DFT results

Task: estimate the DFT-HSE06 result for F at an interstitial site in a-InGaZnO4 (fluoride site in the -1 state, F–cation distances 1.93 Å (Ga) and 2.13 Å (In), EF at the CB edge, ref. ½F2) (remark: a learned potential made the glass; not checked against measurements; one site in one model).
Answer: charged-state formation energy (q = -1) -3.45 eV

Q: What does rev-vdW-DF2 give for CH2C(O)O(ads) on Ru(10-15) (remark: this method missed its lab check)?
A: The ΔE_form with CH4, H2O and H2 gases as the energy reference is 1.13 eV.

Q: What does optB88-vdW//rev-vdW-DF2 give for (CH3)3CN(ads) on Mo(110) (remark: the same calculation in rev-vdW-DF2 missed its lab check)?
A: The ΔE_form with CH4, NH3 and H2 gases as the energy reference is 0.58 eV.